Computed values

* cubic xenon [Im-3m], P = 4.5 GPa: HSE06+D3 unit cell dimension a 4.398 angstrom, density 5.124 g/cm^3, average nearest-neighbor distance 3.809 angstrom, shortest Xe–neighbor distance in the first coordination shell 3.809 angstrom, largest Xe–ligand distance in the first coordination shell 3.809 angstrom, dilatation ΔV/V -41.59 %; vs experiment: Xe (fcc, Fm-3m) at ambient pressure: density 3.78 g/cm³ (4 K)
* Sb4N6O [Pnnm]: hybrid DFT (HSE06) unit cell dimension a 7.022 angstrom, b 8.105 angstrom, unit-cell parameter c 8.240 angstrom, density 4.157 g/cm^3, average nearest-neighbor distance 1.923 angstrom
* trigonal Sn4GeSi3 [P3m1]: DFT (r2SCAN) unit cell dimension a 4.212 angstrom, unit-cell parameter c 14.27 angstrom, density 4.784 g/cm^3, average nearest-neighbor distance 2.568 angstrom
* tetragonal Fe5CoNi2 [I4/mmm], ε_biax = -1% in the (001) plane: DFT (PBEsol) unit cell dimension a 3.405 angstrom, unit-cell parameter c 14.89 angstrom, density 8.760 g/cm^3, average nearest-neighbor distance 2.408 angstrom, shortest Ni–neighbor distance in the first coordination shell 2.408 angstrom, largest Ni–ligand distance in the first coordination shell 2.482 angstrom